First-principles data

1. MnGa2Al6 (space group P-62c): r²SCAN electronic density of states near the Fermi level (within about 0.4 eV) 0.282 states/eV per atom, total energy minus that of the P-62m configuration in which 0% of pairs are unlike 64.95 meV atom⁻¹
2. CsKTi2O12I2 (space group C2), +2.4% biaxial strain in the (001) plane, other dimensions held: PET-MAD-S 1.6+D3(BJ) (machine-learned potential) E_strained − E_unstrained 7.392 meV atom⁻¹, average in-plane normal stress (+ tensile, − compressive) 2.877 GPa
3. Ir3Sn4 (space group C2/m), -3.6% uniaxial strain along [100], other dimensions held: PET-OMAD-S (machine-learned potential) E_strained − E_unstrained 18.08 meV atom⁻¹, applied uniaxial stress (σ > 0 for tension) -8.414 GPa
4. Y6ScInN8 (space group P2/m): optB88-vdW (remark: doubtful: it includes the strain energy of another functional's geometry) E_f -1.95 eV atom⁻¹
5. Sr4Li3AgTe4F4 (space group I-42m): r²SCAN a-axis lattice constant 6.120 Å, unit-cell edge length c 19.03 Å, calculated density 4.966 g/cm³, average distance from each atom to its closest neighbor 2.642 Å, distance from lithium to the closest atom in its first coordination shell 2.753 Å, d_max from Li to its first coordination shell 3.060 Å
6. RbB3S5 (space group P1), constrained to the KB3S5 lattice: r²SCAN-L (remark: doubtful) hole conductivity effective mass (directional harmonic mean) 2.857 mₑ
7. ZrNb3O6 (space group R-3): r²SCAN calculated band gap 1.22 eV
8. ZrTeSe4 (space group C2/m), ε_biax = +3% in the (100) plane: r²SCAN+D3(BJ) calculated band gap 0.62 eV
9. Fe2ZnSi (space group P4/mmm): MS-B86bl E_f -0.10 eV atom⁻¹
10. NbSn2S4Se2 (space group P3m1), constrained to the NbMo2S4Se2 lattice: vdW-DF2 electronic density of states near the Fermi level (within about 0.2 eV) 0.464 states/eV per atom
11. Rh3Ni2 (space group R-3m): r²SCAN atomic volume 12.7 Å^3/atom
12. Cu2In (space group C2/m): r²SCAN calculated density 8.923 g/cm³, average distance from each atom to its closest neighbor 2.567 Å, a-axis lattice constant 9.900 Å, lattice constant b 3.043 Å, unit-cell edge length c 6.394 Å, angle between the a and c axes of the conventional cell 110.8 degrees
13. MgO (space group P3m1): PBEsol calculated smallest valence-to-conduction band gap at the same k-point 3.467 eV [lab value: MgO (rock-salt, Fm-3m): band gap 7.8 eV (approximate)]
14. WFe2Zn (space group P4/mmm): PBEsol electronic density of states near the Fermi level (within about 0.2 eV) 0.953 states/eV per atom, avg. Fermi velocity v_F 3.011 10⁵ m/s, spin polarization around the Fermi energy -47.36 %, maximum local spin moment 1.392 Bohr magnetons
15. HfTiN (space group P4/nmm), constrained to the HfCrN lattice: HSE06 (remark: doubtful) modulus of rigidity (Hill average) 150.1 GPa, E_VRH 394.1 GPa, elastic stiffness c33 490.8 GPa, ν_H 0.313, longitudinal wave speed c_L in a polycrystal 6.972 km/s, transverse wave speed c_T in a polycrystalline solid 3.639 km/s
16. Ba3Te2O9 (space group R-3m): TASK electron band mass 0.36 mₑ